Calculations on monoclinic Tl₂K₃Br₅ (C2/m) with r2SCAN+rVV10 yield a ⟨q_Bader⟩(K) of 0.83 e, a ⟨q_Bader⟩(Tl) of 0.70 e and a ⟨q_Bader⟩(Br) of -0.78 e.
Calculations on tetragonal ZnMgBa₂ (P4/mmm) with r2SCAN yield a ⟨q_Bader⟩(Ba) of 0.95 e, a ⟨q_Bader⟩(Mg) of -0.77 e and a ⟨q_Bader⟩(Zn) of -1.13 e.
Calculations on monoclinic Al₃GaCu₆ (P2₁/m) with r2SCAN yield a ⟨q_Bader⟩(Cu) of -0.69 e, a ⟨q_Bader⟩(Ga) of 0.02 e and a ⟨q_Bader⟩(Al) of 1.37 e.
With r2SCAN, we obtain for orthorhombic Au₆MgY₅ (Immm) a ⟨q_Bader⟩(Y) of 1.75 e, a ⟨q_Bader⟩(Mg) of 1.52 e and a ⟨q_Bader⟩(Au) of -1.71 e.
Calculations on triclinic C₁₁H₁₆Cl₂N₂OPdS (P-1) with r2SCAN+rVV10 yield a ⟨q_Bader⟩(Cl) of -0.57 e.
With r2SCAN, we obtain for orthorhombic NiDyC₂ (Amm2) a ⟨q_Bader⟩(Dy) of 1.78 e, a ⟨q_Bader⟩(Ni) of 0.11 e and a ⟨q_Bader⟩(C) of -0.95 e.
With r2SCAN, we obtain for La3Pt2Si2N3 (I4/mmm) a ⟨q_Bader⟩(La) of 1.75 e, a ⟨q_Bader⟩(Pt) of -1.34 e, a ⟨q_Bader⟩(Si) of 1.74 e and a ⟨q_Bader⟩(N) of -2.02 e.
Calculations on CsCaCo2Cl8 (P-1) with r2SCAN+U+rVV10 yield a ⟨q_Bader⟩(Cs) of 0.89 e, a ⟨q_Bader⟩(Ca) of 1.61 e, a ⟨q_Bader⟩(Co) of 1.30 e and a ⟨q_Bader⟩(Cl) of -0.64 e.
Calculations on orthorhombic barium iron molybdate (Immm) with r2SCAN+U yield a ⟨q_Bader⟩(Ba) of 1.60 e, a ⟨q_Bader⟩(Fe) of 1.53 e, a ⟨q_Bader⟩(Mo) of 2.85 e and a ⟨q_Bader⟩(O) of -1.26 e.
With r2SCAN, we obtain for monoclinic Al₄In₂Y₃ (C2/m) a ⟨q_Bader⟩(Y) of 1.44 e, a ⟨q_Bader⟩(In) of -1.59 e and a ⟨q_Bader⟩(Al) of -0.28 e.
With r2SCAN+U, we obtain for monoclinic VMnLa₂O₆ (P2₁/c) a ⟨q_Bader⟩(La) of 2.15 e, a ⟨q_Bader⟩(Mn) of 1.56 e, a ⟨q_Bader⟩(V) of 2.17 e and a ⟨q_Bader⟩(O) of -1.34 e.
With r2SCAN+rVV10, we obtain for orthorhombic Ag₂NaCl₅ (Cmcm) a ⟨q_Bader⟩(Na) of 0.89 e, a ⟨q_Bader⟩(Ag) of 0.83 e and a ⟨q_Bader⟩(Cl) of -0.51 e.
Calculations on tetragonal PbAg₂SeS (I4cm) with r2SCAN+rVV10 yield a ⟨q_Bader⟩(Ag) of 0.33 e, a ⟨q_Bader⟩(Pb) of 0.95 e, a ⟨q_Bader⟩(Se) of -0.80 e and a ⟨q_Bader⟩(S) of -0.81 e.
With r2SCAN, we obtain for Na2ClF6 (P21/c) a ⟨q_Bader⟩(Na) of 0.91 e, a ⟨q_Bader⟩(Cl) of 1.48 e and a ⟨q_Bader⟩(F) of -0.55 e.
Calculations on BiSc6Se2S3 (C2/m) with r2SCAN yield a ⟨q_Bader⟩(Bi) of -1.46 e, a ⟨q_Bader⟩(Sc) of 1.59 e, a ⟨q_Bader⟩(Se) of -1.45 e and a ⟨q_Bader⟩(S) of -1.73 e.
Calculations on monoclinic CrNa₂F₄ (P2₁/c) with r2SCAN+U yield a ⟨q_Bader⟩(Na) of 0.90 e, a ⟨q_Bader⟩(Cr) of 1.56 e and a ⟨q_Bader⟩(F) of -0.84 e.
Calculations on Zr3Fe8In (R3m) with r2SCAN yield a ⟨q_Bader⟩(Zr) of 1.36 e, a ⟨q_Bader⟩(Fe) of -0.50 e and a ⟨q_Bader⟩(In) of -0.05 e.
With r2SCAN, we obtain for YMg3Ag4 (P4/mmm) a ⟨q_Bader⟩(Y) of 1.65 e, a ⟨q_Bader⟩(Mg) of 1.52 e and a ⟨q_Bader⟩(Ag) of -1.55 e.
Calculations on hexagonal AlCdCe₃S₇ (P6₃) with r2SCAN yield a ⟨q_Bader⟩(Ce) of 1.93 e, a ⟨q_Bader⟩(Cd) of 0.91 e, a ⟨q_Bader⟩(Al) of 2.35 e and a ⟨q_Bader⟩(S) of -1.29 e.
Calculations on orthorhombic Fr₂GeP₂ (Ibam) with r2SCAN+rVV10 yield a ⟨q_Bader⟩(Fr) of 0.75 e, a ⟨q_Bader⟩(Ge) of 0.65 e and a ⟨q_Bader⟩(P) of -1.07 e.
Calculations on hexagonal Zn₂La (P6/mmm) with r2SCAN yield a ⟨q_Bader⟩(La) of 1.34 e and a ⟨q_Bader⟩(Zn) of -0.67 e.
Calculations on cubic FeV (Pm-3m) with r2SCAN yield a ⟨q_Bader⟩(V) of 0.80 e and a ⟨q_Bader⟩(Fe) of -0.80 e.
With r2SCAN, we obtain for monoclinic Ga₇Ir₄La₃ (C2/m) a ⟨q_Bader⟩(La) of 1.53 e, a ⟨q_Bader⟩(Ir) of -1.46 e and a ⟨q_Bader⟩(Ga) of 0.18 e.
With r2SCAN, we obtain for tetragonal Ga₃ZnSr (I-4m2) a ⟨q_Bader⟩(Sr) of 1.36 e, a ⟨q_Bader⟩(Zn) of -0.13 e and a ⟨q_Bader⟩(Ga) of -0.41 e.
Calculations on orthorhombic Ru₆Ti₅Hf (Immm) with r2SCAN yield a ⟨q_Bader⟩(Hf) of 1.54 e, a ⟨q_Bader⟩(Ti) of 1.45 e and a ⟨q_Bader⟩(Ru) of -1.47 e.
Calculations on tetragonal In₂Mg₂Ac (I4/mmm) with r2SCAN yield a ⟨q_Bader⟩(Ac) of 1.56 e, a ⟨q_Bader⟩(Mg) of 1.36 e and a ⟨q_Bader⟩(In) of -2.14 e.
With r2SCAN, we obtain for cubic Au₃NaGe (Pa-3) a ⟨q_Bader⟩(Na) of 0.84 e, a ⟨q_Bader⟩(Au) of -0.42 e and a ⟨q_Bader⟩(Ge) of 0.41 e.
Calculations on monoclinic RhNi₆Fe₃ (P2₁/m) with r2SCAN yield a ⟨q_Bader⟩(Fe) of 0.44 e, a ⟨q_Bader⟩(Ni) of -0.16 e and a ⟨q_Bader⟩(Rh) of -0.36 e.
Calculations on rhombohedral Hg₃Li₈ (R-3m) with r2SCAN yield a ⟨q_Bader⟩(Li) of 0.85 e and a ⟨q_Bader⟩(Hg) of -2.26 e.
Calculations on monoclinic ErRbP₂O₇ (P2₁/c) with r2SCAN yield a ⟨q_Bader⟩(Rb) of 0.91 e, a ⟨q_Bader⟩(Er) of 2.33 e, a ⟨q_Bader⟩(P) of 3.88 e and a ⟨q_Bader⟩(O) of -1.57 e.
With r2SCAN+rVV10, we obtain for Nb3TeI6Br (P3m1) a ⟨q_Bader⟩(Nb) of 1.26 e, a ⟨q_Bader⟩(Te) of -0.50 e, a ⟨q_Bader⟩(I) of -0.44 e and a ⟨q_Bader⟩(Br) of -0.63 e.
Calculations on tetragonal Cu₄Pd₂Ca₂P₅ (I4/mmm) with r2SCAN yield a ⟨q_Bader⟩(Ca) of 1.41 e, a ⟨q_Bader⟩(Pd) of -0.23 e, a ⟨q_Bader⟩(Cu) of 0.25 e and a ⟨q_Bader⟩(P) of -0.67 e.